Crystal	Symmetry	Case	Theory	Remark	Result
interstitial O in a stack of monoclinic HfO₂(010) sandwiched between Mo(110) electrodes	-	in monoclinic HfO₂, 9.8 Å from the outermost electrode plane at interface 1, 9.4×10¹³ cm⁻²	r2SCAN meta-GGA	one site in one model; the defect moves or rebonds away from this site; a lone defect's would differ; only one void was searched; not checked against measurements	E^f at EF of the metal electrode, vs. O₂ molecules -2.19 eV
amorphous InGaZnO4	-	O atom (bonded to 1 In, 1 Ga and 1 Zn; 3.54 Å from the defect) at an O vacancy (charge 0; the missing O was bonded to 2 Ga and 1 Zn; nearest metals Ga at 1.4 Å, Ga at 1.5 Å, Zn at 2.8 Å, In at 2.9 Å and In at 3.4 Å)	HSE06 on r²SCAN geometries	such values missed their lab check; a learned potential made the glass; includes a lasting rearrangement of the glass	¹⁷O quadrupolar coupling constant C_Q 6.28 MHz
Σ3 (11 11 1̄)/(115)[11̄0] asymmetric tilt grain boundary in fcc Ir	-	-	DFT (PBEsol)	not checked against measurements	work of separation, W_sep 5.76 J/m²
WF₆ adsorption on the bare alpha-quartz SiO₂(0001) slab capped by siloxane bridges	-	molecular adsorption, coverage 0.70 nm⁻²	rev-vdW-DF2//r²SCAN+rVV10	not checked against measurements	adsorption energy (negative if bound) -0.21 eV
hexagonal InN	P6₃mc, hexagonal	(0001) intrinsic stacking fault with ...ABABCBCB... stacking	LDA on r²SCAN geometries	not checked against measurements	planar fault energy 34.3 mJ/m²
amorphous Si3N4 with 4.3 NH2 and 4.3 NH per nm²	-	reaction C5HF6O2* + H2 → Hhfac + H* at a full inhibitor layer of hexafluoroacetylacetone (enol) (bound by Hhfac + NH2* → C5HO2F6* + NH3; 1.7 per nm²), 1.16 nm² cell	r²SCAN+rVV10	its edge-sharing tetrahedra may be unusually reactive; one patch of a glass that a learned potential made; the slab has a lower form	bond distance of the new H-Si bond in the final state 1.47 Å
dangling bond on a Si atom with two Si-Ge bonds and one Si-O bond near the interface of a HfO₂/SiO₂ gate stack on Si₀.₇₅Ge₀.₂₅(001) pseudomorphically strained to Si	-	0.4 Å into the Si0.75Ge0.25 from interface 4, the lower (001) face of Si0.75Ge0.25 against SiO2, total charge 0, reaction: Si-H + NH3 → Si-NH2 + H2	HISS + transition-state theory with a kT/h prefactor	one path at one site in one model; the molecule starts bonded to another atom; not checked against measurements	lg(kf/s⁻¹), ZPE-corrected, at 125 °C -21.9; lg(kf/s⁻¹), ZPE-corrected, at 400 °C -7.5
amorphous phase of Al₂O₃	-	reaction Al-O + NH3 → Al-NH2 + H-O of one molecule with one Al-O bond, one bond chosen as representative, 1.82 Å long, coordination 5 O at the attacked Al and 3 Al at the leaving O, angles to the bond at that O 118° and 132°	transition-state theory on r²SCAN+rVV10	not checked against measurements; a learned potential made the glass; other bonds change too; includes the molecule's move from another atom, where it may react more easily; the attacked bond doesn't fully break; no tunnelling or back reaction	log₁₀(k0/s⁻¹) at 25 °C, with the zero-point term absorbed into the prefactor k0 15.0; log₁₀(k0/s⁻¹) at 400 °C, with the zero-point term absorbed into the prefactor k0 14.0; log₁₀(k0/s⁻¹) at 900 °C, with the zero-point term absorbed into the prefactor k0 13.7